First-principles data

orthorhombic Cs3KTe2 in No. 63 was studied in r2SCAN, where its ΔH_f equals -1.17 eV per atom.
tetragonal BiNa3Sn2 in No. 123 was studied in r²SCAN+rVV10, where its ΔH_f equals -0.26 eV per atom.
Within r2SCAN, hexagonal Ba2CuNi in No. 194 is found to have a ΔH_f of 0.01 eV per atom.
ScPdH3 in Cmcm was studied in r2SCAN, where its ΔH_f equals -0.51 eV per atom.